Calculated properties

When the neutral V_{Ba} defect in BaCa2LaNi in P4/mmm, no. 123 (30-atom host supercell) is calculated with r2SCAN meta-GGA, the mean outward shift of the defect site's first shell of neighbours is -0.140 Å and the largest shift of a host atom is 0.217 Å. We ran HSE06 hybrid DFT on the Ni_{Si} defect (4-fold site) in Ca2MgPt4Si3 in P-4m2, no. 115 (substitution level 1/12) and found that its density of states within about 0.4 eV of the Fermi level is 0.386 states/eV per atom. When P substituting for O in SrZnO2 in R-3m (1 in 14) is calculated with AM05, the net spin moment of the cell is 1 μB and the largest spin moment on one atom is 0.642 μB. When the As_{Si} defect (site 13 of 13) in CGe2Si13 in Cm, no. 8 (substitution level 1/39) is calculated with r2SCAN meta-GGA, the lattice constant a is 16.38 Å, the lattice constant b is 3.797 Å, the lattice constant c is 12.51 Å, the mean distance from the doped site to its 4 nearest neighbours is 2.453 Å and the change in volume per atom is 0.140 %. We ran DFT (PBEsol) on the neutral Au_{Cu} defect (4-fold site) in As4AuBa2Cu3 in P-4m2, no. 115 (40-atom host supercell) and found that its density of states within about 0.4 eV of the Fermi level is 0.363 states/eV per atom. We ran optB88-vdW on Ni2PtRh in I-4m2, no. 119 and found that its magnetic moment is 0.3 μB per atom. When NiO6Ta2 (0 0 1) in P4_2/mnm, no. 136 (t_film = 4.5 Å) is calculated with HSE06 hybrid DFT, the magnetic moment is 0.2 μB per atom. We ran HSE06 hybrid DFT on the (111) surface of Sc2Rh6B in Fm-3m (9.1 Å film) (remark: doubtful: it includes the strain energy of another functional's geometry) and found that its surface energy is 2.2 J/m². We ran r2SCAN meta-GGA on the (001) surface of Mg2C3 in Pnnm (9.3 Å film) and found that its ionization energy is 3.7 eV. We ran HSE06 hybrid DFT on GeHfPt (0 0 1) in Pnma, no. 62 (t_film = 11.5 Å) (remark: doubtful: it includes the strain energy of another functional's geometry) and found that its surface energy is 2.3 J/m². When the (11-20) surface of Cu3Sn in P63/mmc (11.0 Å film) is calculated with r2SCAN+SOC, the density of states within about 0.2 eV of the Fermi level is 0.365 states/eV per atom. When CoPt2Sc in P4/mmm, no. 123 is calculated with HSE06 hybrid DFT, the calculated band gap is 0.0 eV. We ran r2SCAN+SOC on Ga2PdRu (1 1 0) in P4/mmm, no. 123 (t_film = 10.8 Å) and found that its surface energy is 1.4 J/m². We ran SG4 on Zr2CuTe4 in I41/amd and found that its density of states within about 0.4 eV of the Fermi level is 0.458 states/eV per atom. We ran DFT (PBEsol) on the neutral v_{Pt} defect in Co2PtV in R-3m, no. 166 (36-atom host supercell) (remark: doubtful) and found that its mean outward shift of the defect site's first shell of neighbours is -0.060 Å and its largest shift of a host atom is 0.103 Å. We ran MACE-MPA-0 (machine-learned potential) on the neutral O_{i} defect in In4N8ScY3 in Cm, no. 8 (32-atom cell, μi = μi(pure element)) and found that its formation energy is 0.0 eV. We ran r2SCAN+rVV10 on the neutral Ge_{Ga} defect in Ga2GeRh5 in Pbam, no. 55 (32-atom host supercell) and found that its density of states within about 0.4 eV of the Fermi level is 0.511 states/eV per atom. We ran HSE06 hybrid DFT on a (001) film of BaIr4In6 (about 10 Å thick (on the ordered crystal's own axes), with Mg for the outermost In) and found that its calculated band gap is 0.0 eV. When Ga5Sb3Se3 in Pmm2, no. 25 is calculated with HSE06 hybrid DFT, the volume is 28 Å³ per atom. We ran r2SCAN meta-GGA on Cu8Li3Zn3 in C2/m and found that its density is 7.155 g/cm³, its mean distance to the nearest neighbour is 2.550 Å, its lattice constant a is 4.428 Å, its lattice constant b is 18.11 Å, its lattice constant c is 4.428 Å and its β of the conventional cell is 108.6 °. We ran r2SCAN+rVV10 on Ru substituting for In (11-fold site) in Ni2In3 in P-3m1 (1 in 18) and found that its density of states within about 0.4 eV of the Fermi level is 0.463 states/eV per atom. When cubic KO3Ta is calculated with DD-RSH-CAM, the calculated widest gap near the Fermi level is 4.213 eV and the calculated gap between filled and empty levels is 4.213 eV. Experimentally, it has a band gap of 3.5 eV (n-type). We ran PET-OMAD-S (machine-learned potential) on InMgSr3 (0 0 1) in Cmcm, no. 63 (t_film = 11.5 Å) and found that its surface energy is 0.4 J/m². We ran r2SCAN meta-GGA on Au3Ti2 (1 0 0) in P4/nmm, no. 129 (t_film = 11.8 Å) and found that its magnetic moment is 0.2 μB per atom.